Computed values

TiTaAl<sub>2</sub> in P4/mmm, tetragonal, substitutional Ga on the Al site, 1 in 16 | SevenNet-0 (machine-learned potential) | substitution energy E<sub>sub</sub> -0.03 eV
delafossite ScCuO2 in R-3m, Cd substituting for Cu, 1 in 7 | vdW-DF2 (remark: doubtful) | total magnetization of the cell 0.481 μB | highest spin moment of any atom 0.138 μB
Ti<sub>5</sub>In<sub>6</sub> in Immm, orthorhombic, neutral vacant Ti site (site 2 of 3), 33-atom cell, Ti-rich | DFT-HSE06 (remark: doubtful: it includes the strain energy of another functional's geometry) | formation energy -0.68 eV
Rb<sub>2</sub>PdH<sub>4</sub>(100) slab in I4/mmm, tetragonal, 9.0 Å film | DFT-r2SCAN | surface energy 0.24 J m-2
ZrTi4Co in P4/mmm, W substituting for Zr, 1 in 4 | BEEF-vdW | density of states within about 0.4 eV of the Fermi energy 1.196 states/eV per atom | total magnetization of the cell 0.002 μB | highest spin moment of any atom 0.001 μB
ScAu<sub>3</sub>(001) slab in Pmmn, orthorhombic, 10.0 Å film | DFT-PBEsol | workfunction 4.56 eV
Cu<sub>2</sub>ZnSnSe<sub>3</sub>Te in Cm, monoclinic, substitutional Au on the Zn site, 1 in 4 | DFT-r2SCAN | substitution energy E<sub>sub</sub> 1.54 eV
Pt<sub>4</sub>Cu<sub>2</sub>Al<sub>9</sub> in P-1, triclinic, neutral Al-on-Cu antisite, 30-atom cell | DFT-HSE06 | density of states within about 0.4 eV of the Fermi energy 0.185 states/eV per atom
GeO, substitutional Al on the Ge site in a sheet, 25% Al | DFT-PBEsol | computed maximum gap around the Fermi energy 1.491 eV | computed electronic gap between occupied and empty levels 0.454 eV
TlCdCl<sub>3</sub> in Imma, orthorhombic, substitutional Se on the Cl site (site 2 of 2), 1 in 18 | TM (remark: doubtful) | computed maximum gap around the Fermi energy 1.325 eV
Pd<sub>2</sub>Ag<sub>5</sub> in C2/m, monoclinic, neutral vacant Ag site (site 3 of 3), 28-atom cell | optB88-vdW | density of states within about 0.4 eV of the Fermi energy 0.284 states/eV per atom
CaZrO<sub>3</sub>(11-20) slab in R3c, rhombohedral, 8.4 Å film | DFT-HSE06 | electron affinity (EA) 1.78 eV
Sr<sub>2</sub>SbAsO<sub>6</sub> in C2/m, monoclinic | DFT-HSE06 | computed band-gap energy 1.89 eV
HfCuZn in P-6m2, hexagonal | DFT-PBEsol | density of states within about 0.2 eV of the Fermi energy 0.668 states/eV per atom | average Fermi velocity 4.622 10⁵ m/s
HfZrTi2As2 in I4mm, (100) surface, 7.5 Å film | DFT-HSE06 (remark: doubtful: it includes the strain energy of another functional's geometry) | surface energy 2.08 J m-2
CdZn<sub>2</sub>O<sub>3</sub>(010) slab in Cc, monoclinic, 10.1 Å film | BEEF-vdW | VBM depth below vacuum 5.78 eV